First-principles data

AlBN2 (No. 156) | GW (G0W0@PBE) | theoretical E_gap: 3.00 eV
K3SbS4 (I-43m) | HSE06 | theoretical E_gap: 3.39 eV
cubic PbZrO3 (Pm-3m) | PBE | theoretical E_gap: 2.44 eV
ScInAlN3 (scandium indium aluminum nitride) (No. 44), -0.5% uniaxial strain along [001] | r2SCAN | theoretical E_gap: 2.45 eV
cubic SrTiO3 (Pm-3m) | PBEsol0 | theoretical E_gap: 3.94 eV; vs experiment: band gap = 3.2 eV (bulk)
AsI3 (No. 148) | HSE06@PBE | theoretical E_gap: 2.84 eV; vs experiment: band gap = 2.31 eV (90 K, indirect, optical absorption)
WMo3S7Se (No. 156) | GFN1-xTB (tight binding) (remark: doubtful: it relaxed to a cell whose proportions differ from the given one's by over 8%) | theoretical E_gap: 0.38 eV
Pb2ZrTiO6 (lead zirconium titanium oxide) (No. 123) | LDA | theoretical E_gap: 1.63 eV